Simulation summary

[HSE06 on r2SCAN geometries] amorphous InGaZnO4 (a-InGaZnO4), O atom (bonded to 1 In, 2 Ga and 1 Zn; 2.40 Å from the defect) at an O vacancy holding one H (charge -1; as H on metal; the missing O was bonded to 2 Ga and 1 Zn; nearest metals Ga at 1.4 Å, Zn at 1.9 Å, Ga at 2.3 Å, Ga at 3.0 Å and Zn at 3.4 Å) (remark: such values missed their lab check; a learned potential made the glass; it may ionize in a larger cell; metals trap two of the electrons, and in HSE06 such forms are almost never as stable as charge +1; the sign means little, as η is near 1): ¹⁷O quadrupolar coupling constant C_Q = 2.75 MHz
[r2SCAN meta-GGA] amorphous ternary oxide containing indium and gallium in a mole ratio of 1 to 5, O atom (bonded to 3 Ga; 2.68 Å from the defect) (the higher in coupling of 2 such) at an O vacancy holding two H (charge 0; as two H on metals; the missing O was bonded to 3 Ga; nearest metals Ga at 1.9 Å, Ga at 2.0 Å, Ga at 2.1 Å, Ga at 3.7 Å and Ga at 3.9 Å) (remark: such values missed their lab check; a learned potential made the glass): ¹⁷O quadrupolar coupling constant C_Q = 5.19 MHz, EFG asymmetry parameter η = 0.78
[r2SCAN meta-GGA] In-Ga-Zn oxide (amorphous, 3:1:1 metal atomic ratio), O atom (bonded to 1 In, 1 Ga and 2 Zn; 2.56 Å from the defect) at an O vacancy holding one H (charge -1; as H on metal; the missing O was bonded to 2 In and 2 Zn; nearest metals Zn at 1.9 Å, In at 2.2 Å, In at 2.3 Å, Zn at 2.3 Å and Zn at 3.0 Å) (remark: such values missed their lab check; a learned potential made the glass; it may ionize in a larger cell; metals trap two of the electrons, and in HSE06 such forms are almost never as stable as charge +1): ¹⁷O quadrupolar coupling constant C_Q = 2.94 MHz, EFG asymmetry parameter η = 0.48
[r2SCAN with semicore states] amorphous Ga-Zn oxide (Ga:Zn = 1:1), O atom (bonded to 2 Ga and 1 Zn at 1.85 to 1.97 Å), defect-free, quenched sample 6 (remark: such values missed their lab check; a learned potential made the glass): ¹⁷O quadrupolar coupling constant C_Q = 4.53 MHz
[r2SCAN with semicore states] amorphous In-Ga oxide (In:Ga = 3:1), O atom (bonded to 2 In and 2 Ga at 1.94 to 2.36 Å), defect-free, quenched sample 8 (remark: such values missed their lab check; a learned potential made the glass): ¹⁷O quadrupolar coupling constant C_Q = -4.11 MHz
[r2SCAN with semicore states] In-Ga-Zn oxide (amorphous, 1:3:6 metal atomic ratio), O atom (bonded to 1 Ga and 2 Zn at 1.86 to 1.89 Å), defect-free, quenched sample 8 (remark: such values missed their lab check; a learned potential made the glass): ¹⁷O quadrupolar coupling constant C_Q = 4.89 MHz
[r2SCAN with semicore states] amorphous ternary oxide containing gallium and zinc in a mole ratio of 2 to 1, O atom (bonded to 1 Ga and 3 Zn at 1.91 to 2.02 Å), defect-free, quenched sample 4 (remark: such values missed their lab check; a learned potential made the glass): ¹⁷O quadrupolar coupling constant C_Q = 2.46 MHz
[HSE06 on r2SCAN geometries] In-Ga-Zn oxide (amorphous, 3:2:1 metal atomic ratio), O atom (bonded to 3 Ga; 2.99 Å from the defect) at an O vacancy holding one H (charge -1; as H on metal; the missing O was bonded to 2 In and 1 Ga; nearest metals Ga at 1.7 Å, In at 1.8 Å, In at 2.2 Å, Ga at 3.1 Å and Ga at 3.4 Å) (remark: such values missed their lab check; a learned potential made the glass; it may ionize in a larger cell; metals trap two of the electrons, and in HSE06 such forms are almost never as stable as charge +1): ¹⁷O quadrupolar coupling constant C_Q = 5.16 MHz
[LAK on r2SCAN geometries] In-Ga-Zn oxide (amorphous, 1:1:2 metal atomic ratio), O atom (bonded to 3 In and 1 Zn at 1.91 to 2.30 Å), defect-free, quenched sample 7 (remark: such values missed their lab check; a learned potential made the glass): ¹⁷O quadrupolar coupling constant C_Q = -2.36 MHz
[r2SCAN with semicore states] In-Ga-Zn oxide (amorphous, 2:3:1 metal atomic ratio), O atom (bonded to 2 In, 1 Ga and 1 Zn at 1.83 to 2.22 Å), defect-free, quenched sample 8 (remark: such values missed their lab check; a learned potential made the glass; the sign means little, as η is near 1): ¹⁷O quadrupolar coupling constant C_Q = 2.40 MHz
[r2SCAN meta-GGA] In-Ga-Zn oxide (amorphous, 1:1:4 metal atomic ratio), O atom (bonded to 4 Zn; 3.35 Å from the defect) at interstitial H (charge +1; as a hydroxyl; nearest metals Zn at 2.4 Å, Zn at 2.4 Å, Zn at 2.5 Å, Zn at 2.7 Å and In at 2.7 Å) (remark: such values missed their lab check; a learned potential made the glass): ¹⁷O quadrupolar coupling constant C_Q = 1.40 MHz, EFG asymmetry parameter η = 0.31
[LAK on r2SCAN geometries] amorphous ternary oxide containing indium and zinc in a mole ratio of 1 to 5, O atom (bonded to 1 In and 3 Zn; 3.10 Å from the defect) at an O vacancy (charge +2; the missing O was bonded to 2 In and 2 Zn; nearest metals In at 2.2 Å, Zn at 2.2 Å, In at 2.4 Å, Zn at 2.5 Å and Zn at 3.2 Å) (remark: such values missed their lab check; a learned potential made the glass; the structure isn't a minimum in HSE06): ¹⁷O quadrupolar coupling constant C_Q = -2.93 MHz